Computed values

crystal  space group  expt.  theory  shear modulus [GPa]  Young's modulus [GPa]
Y4Ga2N  I4/mmm  -  DFT (r2SCAN)  42  107
Al₂Rh₃Ta  P4/mmm, no. 123  -  DFT (r2SCAN)  123  314
LiYbYWO6  P21  -  DFT (r2SCAN)  62  160
ordered CsGa₀.₅Al₀.₅Se₂  C2, no. 5  -  DFT (r2SCAN)  7  18
SiO2  I-43m  SiO2 (amorphous, vitreous silica): shear modulus 31.3 GPa (298 K, under 100 ppm water); SiO2 (amorphous, vitreous): Young's modulus 73 GPa (298 K)  DFT (r2SCAN)  24  51
BaLa5AlSnO2  P4/mmm  -  r2SCAN+rVV10  37  93
ScPd2  P6222  -  DFT-PBEsol  21  60
Ti₃O₄  P-1, no. 2  -  r2SCAN+U  75  191
Ir₇Ta  P-6m2, no. 187  -  DFT (r2SCAN)  168  436
ThLa  P4/mmm, no. 123  -  DFT (r2SCAN)  26  62
Ti₂BC  C2/m, no. 12  -  DFT (r2SCAN)  169  399
La₂Ca₃Sb₃O₁₄  C2/m, no. 12  -  DFT (r2SCAN)  79  199
V₄AlMg₄LiO₁₀  P-1, no. 2  -  r2SCAN+U  119  289
Ta₄Sb₇Se₁₇  P3, no. 143  -  r2SCAN+D4  11  30
In₃Y₇N₂  Cmmm, no. 65  -  DFT (r2SCAN)  52  128
SrO₂ (strontium dioxide)  I4/mmm, no. 139  -  DFT (r2SCAN)  49  123